DFT results

At the one-shot HSE06 on r2SCAN+rVV10 orbitals and geometries level, an unsupported 10-cation-layer ZrO₂ (1̄01) slab cleaved from the monoclinic P21/c phase (clean slab) (remark: not checked against measurements; the k-mesh can miss a band edge) shows a χ (bulk CBM, two-surface average) of 1.98 eV.
At the one-shot HSE06 on r2SCAN+rVV10 orbitals and geometries level, a substrate-free Hf₀.₅Zr₀.₅O₂ film 5 cation layers thick, cut parallel to the (101) plane of the tetragonal P42/nmc crystal (Miller indices referred to a 3.6 × 3.6 × 5.2 Å cell, alternating Hf and Zr planes, 6 H₂O adsorbed per 45 Å² cell on each surface) (remark: not checked against measurements; some molecules are loosely bound and turn easily; sensitive to the arrangement of H; the k-mesh can miss a band edge) shows a χ (from bulk CBM, face with higher E_vac) of 0.44 eV and an electron affinity from the bulk CBM at the surface with the lower vacuum level of 0.37 eV.